Simulation summary

1. strontium orthoborate in R3̄c, #167, n-type carriers: r²SCAN+SOC S at carrier concentration 1e+18 cm⁻³ and T = 900 K -545 μV K⁻¹, S at carrier concentration 1e+19 cm⁻³ and T = 900 K -348 μV K⁻¹, S at carrier concentration 1e+20 cm⁻³ and T = 900 K -165 μV K⁻¹
2. Na2PdH2 in I4/mmm: r²SCAN+SOC (remark: The undoped crystal's own electrons and holes change the coefficient by 10 μV/K or more up to 10²⁰ per cm³ at 300 K, up to 10²¹ at 600 K and up to 10²¹ at 900 K, and the second set's often at heavier doping and lower temperature too. Those values, of which some even have their sign reversed, hang on the overlap, and on giving electrons and holes the same relaxation time. r2SCAN can close a real gap. HSE06 gives these bands no gap) equilibrium electron-hole pair density of the undoped crystal at 300 K 2.9e+20 cm⁻³, equilibrium electron-hole pair density of the undoped crystal at 600 K 3.2e+20 cm⁻³, equilibrium electron-hole pair density of the undoped crystal at 900 K 3.6e+20 cm⁻³
3. ordered ZnTe₀.₅Se₀.₅ in Cm, #8, holes in the valence band: r²SCAN+SOC highest power factor normalised by the relaxation time at 300 K with a Seebeck coefficient of magnitude no less than 100 microvolts per K 4.6 ×10¹⁰ W/(m K² s)
4. C8H6Br2HgN4 in P21/c, holes: HSE06+SOC S at carrier concentration 1e+18 cm⁻³ and T = 600 K 660 μV K⁻¹, S at carrier concentration 1e+19 cm⁻³ and T = 600 K 462 μV K⁻¹, S at carrier concentration 1e+20 cm⁻³ and T = 600 K 268 μV K⁻¹, S at carrier concentration 1e+21 cm⁻³ and T = 600 K 101 μV K⁻¹
5. calcium lanthanum cobalt oxide (CaLa₃Co₂O₈) in Cm, #8: r²SCAN+U (remark: without LO-TO splitting) highest phonon wavenumber at q = 0 (without LO–TO splitting) 665 cm-1
6. pyrite-type PtP2 in Pa-3, at 300 K: r2SCAN meta-GGA lattice thermal conductivity κL 65 W m-1 K-1, κ_lat without phonon-isotope scattering 68 W m-1 K-1, lattice thermal conductivity at a grain size of 100 nm 21 W m-1 K-1, thermal diffusivity due to phonons 30 mm²/s, CV 2.19 MJ/(m³ K), heat-capacity-weighted anharmonic phonon linewidth as a percentage of frequency 0.14; vs experiment: thermal conductivity = 0.26 W/(cm K) (polycrystal, 300 K, hot-pressed)
7. Sc-Ni-Zn compound Sc₃NiZn₂ in P4/mmm, #123: r2SCAN meta-GGA λep 0.47, relative contribution of the three lowest phonon branches to λ 47 %, Tc 0.65 K, anisotropic Tc 0.74 K, Tc (McMillan) 0.78 K, Tc (Allen-Dynes) 0.80 K
8. CoGeTeO₆ in P3̄1c, #163, 600 K: r²SCAN+U phonon frequency at 50% of cumulative κ_lat (grain size 100 nm) 98 cm-1, phonon frequency at 90% of cumulative κ_lat (grain size 100 nm) 291 cm-1
9. Sb₂TeS₂ in R3m, #160: r²SCAN+rVV10 and r²SCAN electron Fröhlich coupling constant 0.885, binding energy of the electron polaron 19 meV, e⁻ polaron eff. mass 0.59 m_e, Fröhlich coupling constant α for holes 0.623, polaronic binding energy of a hole 14 meV, polaronic hole mass 0.35 m_e
10. Ba₇Ti(BO₃)₆ in R3̄, #148, 300 K: r2SCAN meta-GGA phonon frequency at 50% of cumulative κ_lat (grain size 100 nm) 41 cm-1, phonon frequency at 90% of cumulative κ_lat (grain size 100 nm) 217 cm-1
11. C16 Zr₂Ni in I4/mcm, #140: r2SCAN meta-GGA Drude plasma frequency 3.1 eV, Fermi velocity vF (rms) 0.25 ×10⁶ m/s, Allen–Dynes logarithmically averaged phonon energy 12 meV, λ-weighted rms phonon frequency √⟨ω²⟩ 15 meV, product λ⟨ω²⟩ of electron-phonon coupling strength and mean-square phonon energy 180 meV², energy below which phonons contribute 50% of the EPC constant λ 14 meV
12. GdS2 in P21/c, at 600 K: r2SCAN meta-GGA median phonon MFP for thermal transport 9.3 nm, κ-weighted median phonon speed 2.4 km s⁻¹, median heat-carrier lifetime 3.8 ps
13. strontium arsenide in Pnma, #62: HSE06+SOC equilibrium electron-hole pair density of the undoped crystal at 900 K 1.4e+16 cm⁻³
14. Sr-Y-Rh compound SrYRh₄ in F4̄3m, #216: r2SCAN meta-GGA Drude plasma frequency 4.5 eV, Fermi velocity vF (rms) 0.47 ×10⁶ m/s, DOS at EF summed over both spin channels 0.64 per eV per atom, λep 0.43, electron–phonon transport coupling constant λtr 0.44, phonon energy at which the cumulative transport electron-phonon coupling reaches half its total 14 meV
15. Zr2RuPtSb2 in I-42d: r2SCAN meta-GGA refractive index n⊥ for polarisation normal to c 4.009, refractive index nc (E ∥ c) 4.006
16. langasite-type Ba₃Ga₂Ge₄O₁₄, holes in the valence band: HSE06+SOC (remark: The holes are so heavy that they may hop rather than move in bands, which the calculation assumes) S at carrier concentration 1e+18 cm⁻³ and T = 300 K 738 μV K⁻¹, S at carrier concentration 1e+19 cm⁻³ and T = 300 K 540 μV K⁻¹, S at carrier concentration 1e+20 cm⁻³ and T = 300 K 344 μV K⁻¹, S at carrier concentration 1e+21 cm⁻³ and T = 300 K 159 μV K⁻¹